Crystal; System; Method; Remark; Result
amorphous InGaZnO4 of low density (4.75 g/cm³); "Zn atom (bonded to 4 O; 2.81 Å from the defect) at an O vacancy holding two H (charge 0; as two H on metals; the missing O was bonded to 1 Ga and 2 Zn; nearest metals Ga at 1.8 Å, Zn at 2.0 Å, Zn at 2.8 Å, In at 2.9 Å and Ga at 3.7 Å)"; LAK on r2SCAN geometries; "such values missed their lab check; a learned potential made the glass"; ⁶⁷Zn C_Q 27.2 MHz
amorphous InGaZnO_x (In/Ga/Zn molar ratio 3/1/2); "Zn atom (bonded to 4 O; 2.58 Å from the defect) at interstitial H (charge -1; as a hydroxyl; nearest metals Zn at 2.4 Å, Zn at 2.4 Å, Zn at 2.6 Å, In at 2.6 Å and In at 2.7 Å)"; HSE06 on r2SCAN geometries; "such values missed their lab check; a learned potential made the glass; it may ionize in a larger cell; metals trap two of the electrons, and in HSE06 such forms are almost never as stable as charge +1"; ⁶⁷Zn C_Q 16.9 MHz
amorphous In-Ga-Zn oxide (In:Ga:Zn = 1:1:2); "Zn atom (bonded to 4 O; 3.47 Å from the defect) at an O vacancy (charge 0; the missing O was bonded to 2 In and 2 Zn; nearest metals Zn at 1.7 Å, In at 1.8 Å, In at 2.5 Å, Zn at 2.6 Å and Zn at 3.5 Å)"; HSE06 on r2SCAN geometries; "such values missed their lab check; a learned potential made the glass"; ⁶⁷Zn C_Q 29.0 MHz
amorphous In-Zn mixed oxide with a molar In-to-Zn ratio of 1:5; "Zn atom (bonded to 4 O; 1.98 Å from the defect) at an O vacancy (charge +2; the missing O was bonded to 4 Zn; nearest metals Zn at 2.0 Å, Zn at 2.4 Å, Zn at 2.4 Å, Zn at 2.5 Å and Zn at 3.2 Å)"; HSE06 on r2SCAN geometries; "such values missed their lab check; a learned potential made the glass; includes a lasting rearrangement of the glass; the sign means little, as η is near 1"; ⁶⁷Zn C_Q 15.8 MHz
amorphous In-Ga-Zn oxide (In:Ga:Zn = 3:1:1); Zn atom (bonded to 4 O at 1.88 to 2.11 Å), defect-free, quenched sample 2; LAK on r2SCAN geometries; "such values missed their lab check; a learned potential made the glass"; ⁶⁷Zn C_Q 25.6 MHz
amorphous InGaZnO_x (In/Ga/Zn molar ratio 4/1/1); "Zn atom (bonded to 4 O; 2.68 Å from the defect) at interstitial H (charge -1; as a hydroxyl; nearest metals Ga at 2.5 Å, Zn at 2.7 Å, In at 2.7 Å, Zn at 3.1 Å and In at 3.2 Å)"; LAK on r2SCAN geometries; "such values missed their lab check; a learned potential made the glass; it may ionize in a larger cell; metals trap two of the electrons, and in HSE06 such forms are almost never as stable as charge +1"; ⁶⁷Zn C_Q -29.1 MHz
amorphous InGaZnO_x (In/Ga/Zn molar ratio 1/1/4); "Zn atom (bonded to 5 O; 3.31 Å from the defect) at an O vacancy holding one H (charge +1; as H on metal; the missing O was bonded to 1 In, 1 Ga and 2 Zn; nearest metals Ga at 1.9 Å, Zn at 2.0 Å, In at 2.5 Å, Zn at 2.6 Å and Zn at 3.3 Å)"; LAK on r2SCAN geometries; "such values missed their lab check; a learned potential made the glass"; ⁶⁷Zn C_Q 26.7 MHz
amorphous In-Ga-Zn oxide (In:Ga:Zn = 1:3:6); Zn atom (bonded to 4 O at 1.92 to 2.01 Å), defect-free, quenched sample 4; r2SCAN with semicore states; "such values missed their lab check; a learned potential made the glass"; ⁶⁷Zn C_Q -15.1 MHz
amorphous InGaZnO_x (In/Ga/Zn molar ratio 5/1/3); "Zn atom (bonded to 4 O; 3.85 Å from the defect) at an O vacancy holding two H (charge +2; as one H on metal and a hydroxyl; the missing O was bonded to 3 In and 1 Ga; nearest metals Ga at 1.8 Å, In at 2.3 Å, In at 2.3 Å, In at 2.3 Å and In at 3.5 Å)"; r2SCAN; "such values missed their lab check; a learned potential made the glass"; "⁶⁷Zn C_Q 26.2 MHz; EFG asymmetry parameter η 0.86"
amorphous Ga-Zn oxide (Ga:Zn = 1:2); "Zn atom (with a share of the trapped electrons; neighbours O at 1.95, 1.98 and 1.98 Å; nearest metal Zn at 2.59 Å; 2.32 Å from the defect) at interstitial H (charge -1; as a hydroxyl; nearest metals Zn at 2.3 Å, Zn at 2.4 Å, Ga at 2.6 Å, Ga at 2.6 Å and Ga at 2.9 Å)"; HSE06 on r2SCAN geometries; "such values missed their lab check; a learned potential made the glass; metals trap two of the electrons, and in HSE06 such forms are almost never as stable as charge +1"; "⁶⁷Zn C_Q 18.1 MHz; EFG asymmetry parameter η 0.60"
amorphous InGaZnO_x (In/Ga/Zn molar ratio 5/1/6); "Zn atom (neighbours O at 1.95, 1.99, 2.03 and 2.05 Å; nearest metal In at 3.02 Å; 2.24 Å from the defect) at interstitial H (charge +1; as a hydroxyl; nearest metals Zn at 2.2 Å, Zn at 2.5 Å, In at 2.6 Å, In at 2.7 Å and Ga at 2.9 Å)"; LAK on r2SCAN geometries; "such values missed their lab check; a learned potential made the glass"; "⁶⁷Zn C_Q 23.8 MHz; EFG asymmetry parameter η 0.68"
amorphous In-Zn mixed oxide with a molar In-to-Zn ratio of 1:2; "Zn atom (bonded to 4 O; 3.57 Å from the defect) at an O vacancy holding one H (charge +1; as H on metal; the missing O was bonded to 3 In and 1 Zn; nearest metals Zn at 2.1 Å, In at 2.1 Å, In at 2.6 Å, In at 3.1 Å and In at 3.2 Å)"; r2SCAN; "such values missed their lab check; a learned potential made the glass; the sign means little, as η is near 1"; "⁶⁷Zn C_Q -26.3 MHz; EFG asymmetry parameter η 0.92"
amorphous In-Zn oxide (In:Zn = 1:3); "Zn atom (neighbours O at 1.87, 1.87 and 1.89 Å; nearest metal Zn at 3.10 Å; 2.71 Å from the defect) at an O vacancy (charge +2; the missing O was bonded to 1 In and 3 Zn; nearest metals Zn at 2.0 Å, Zn at 2.3 Å, In at 2.6 Å, Zn at 2.7 Å and Zn at 3.3 Å)"; HSE06 on r2SCAN geometries; "such values missed their lab check; a learned potential made the glass"; "⁶⁷Zn C_Q 57.7 MHz; EFG asymmetry parameter η 0.04"
amorphous InGaZnO_x (In/Ga/Zn molar ratio 2/1/1); Zn atom (bonded to 4 O at 1.91 to 2.01 Å), no defects, quench #1; HSE06 on r2SCAN geometries; "such values missed their lab check; a learned potential made the glass; the sign means little, as η is near 1"; ⁶⁷Zn C_Q -8.7 MHz
amorphous Ga-Zn mixed oxide with a molar Ga-to-Zn ratio of 1:5; "Zn atom (bonded to 4 O; 3.70 Å from the defect) at an O vacancy (charge +2; the missing O was bonded to 4 Zn; nearest metals Zn at 2.4 Å, Zn at 2.5 Å, Zn at 2.5 Å, Zn at 2.7 Å and Zn at 3.6 Å)"; r2SCAN; "such values missed their lab check; a learned potential made the glass"; "⁶⁷Zn C_Q 19.4 MHz; EFG asymmetry parameter η 0.72"
amorphous Ga-Zn mixed oxide with a molar Ga-to-Zn ratio of 1:1; "Zn atom (bonded to 4 O; 3.27 Å from the defect) at interstitial H (charge -1; as H on metal; nearest metals Zn at 1.6 Å, Ga at 2.6 Å, Zn at 2.6 Å, Zn at 3.0 Å and Ga at 3.1 Å)"; HSE06 on r2SCAN geometries; "such values missed their lab check; a learned potential made the glass; usually not the lowest form at this charge"; ⁶⁷Zn C_Q 21.0 MHz
amorphous InGaZnO_x (In/Ga/Zn molar ratio 2/1/2); Zn atom (bonded to 4 O at 1.92 to 2.03 Å), no defects, quench #1; r2SCAN with semicore states; "such values missed their lab check; a learned potential made the glass"; ⁶⁷Zn C_Q -20.3 MHz
amorphous InGaZnO_x (In/Ga/Zn molar ratio 1/3/2); Zn atom (bonded to 4 O at 1.90 to 2.10 Å), no defects, quench #3; HSE06 on r2SCAN geometries; "such values missed their lab check; a learned potential made the glass"; ⁶⁷Zn C_Q 15.3 MHz